First-principles data

When interstitial Mg in rhombohedral Sb2Te3 [R-3m] is calculated with DD-RSH-CAM + a hydrogenic model with r²SCAN's band mass (remark: an unsure finite-size correction; a lower state may be missing; spin-orbit coupling matters here, and is left out; this method missed its lab check), the E(+/2+) - E_VBM is 0.28 eV, the E_CBM - E(+/2+) is 0.00 eV, the E(0/+) - E_VBM is 0.28 eV and the donor ionization energy (0/+) is 0.00 eV.
When the transition state of the gas-phase oxidative addition MoCp(CO)(NO) + SiH2Cl2 → Mo(SiH2Cl)CpCl(CO)(NO) (singlet path) is calculated with ωB97X-D3(BJ), the unsigned imaginary frequency νi is 98 cm-1 and the sum of Hirshfeld charges on the atoms of the first reactant is 0.09 e.
We ran CCSD(T)//ωB97X-D3(BJ) on the gas-phase proton-transfer reaction MoOF4 + N2H4 → MoO(NH2NH)F3 + HF (remark: the same calculation in ωB97M-V missed its lab check on transition metals' reaction enthalpies) and found that its ΔH_rxn at 298 K is -21.9 kJ/mol.
When OBO adsorbed on Ru(0001) is calculated with rev-vdW-DF2, the shortest adsorbate-to-substrate O–Ru bond distance is 2.14 Å, the shortest adsorbate-to-substrate B–Ru bond distance is 2.46 Å and the O-B bond length of the adsorbed species is 1.29 Å.